{"formula": "yttrium gallium sulfide (Y6GaS5)", "sg": "C2/m", "xc": "r²SCAN", "L* (CIELAB colour)": 66, "CIE a*": 3, "CIELAB b*": 6, "CIE 1976 a,b chroma": 6}
{"formula": "calcium titanium oxide (CaTi2O5)", "sg": "Cmcm", "xc": "r²SCAN", "closest Ti–O contact distance [angstrom]": 1.80, "closest Ca–O contact distance [angstrom]": 2.22}
{"formula": "potassium sodium thallium chloride (KNaTlCl3)", "sg": "P21/m", "xc": "r2SCAN+rVV10", "theoretical smallest same-k valence-to-conduction gap with SOC [eV]": 4.04}
{"formula": "Sc6GeAs2S3", "sg": "C2/m", "xc": "r²SCAN", "elastic constant C46 [GPa]": -9.2}
{"formula": "C3H10BF4N", "sg": "P21/m", "xc": "r2SCAN+rVV10", "Pugh's ductility index (B/G)": 1.96, "compressional wave velocity [km/s]": 4.24, "S-wave velocity V_S [km/s]": 2.33, "mean sound speed [km/s]": 2.60, "θ_Debye [K]": 383, "κ_L,min [W m⁻¹ K⁻¹]": 1.2}
{"formula": "barium bismuth oxide (BaBiO3)", "sg": "C2/m", "xc": "r²SCAN", "elastic constant C46 [GPa]": 3.5}
{"formula": "CaLaCu3 intermetallic", "sg": "Cmcm", "xc": "r²SCAN", "EFG tensor eigenvalue V_zz for Ca [×10²¹ V/m²]": -0.70, "Ca quadrupolar asymmetry parameter η_Q": 0.22, "Ca quadrupolar coupling constant C_Q (absolute value) [MHz]": 0.690, "highest nuclear quadrupole resonance frequency of calcium [MHz]": 0.147, "EFG tensor eigenvalue V_zz for La [×10²¹ V/m²]": -1.99, "La quadrupolar asymmetry parameter η_Q": 0.25}
{"formula": "ZnCr3O(PO4)3", "sg": "P21/m", "xc": "r2SCAN+U", "valence-band effective DOS at 300 K [cm⁻³]": 4.9e+20, "separation of the two highest valence bands in the VBM spin channel [eV]": 0.32, "energy separation between the spin-up and spin-down valence-band maxima [eV]": 0.32}
{"formula": "cesium lead nickel chloride (Cs2PbNiCl6)", "sg": "Fm-3m", "xc": "r2SCAN+U+rVV10", "separation of the two highest valence bands in the VBM spin channel [eV]": 0.37}
{"formula": "MgSO4·H2O", "sg": "C2/c", "xc": "r²SCAN", "H quadrupolar coupling constant C_Q (absolute value) [MHz]": 0.217, "highest nuclear quadrupole resonance frequency of hydrogen [MHz]": 0.167, "EFG tensor eigenvalue V_zz for S [×10²¹ V/m²]": -1.13, "S quadrupolar asymmetry parameter η_Q": 0.97, "S quadrupolar coupling constant C_Q (absolute value) [MHz]": 1.90, "highest nuclear quadrupole resonance frequency of sulfur [MHz]": 1.09}
{"formula": "CsRh(SO4)2", "sg": "P-3", "xc": "r²SCAN", "cell volume per atom [Å³/atom]": 14.9}
{"formula": "C34H20N2O8", "sg": "P-1", "xc": "r2SCAN+rVV10", "hull distance [meV atom⁻¹]": 193, "cohesive energy per atom [eV per atom]": 5.58, "crystal density [g cm⁻³]": 1.55}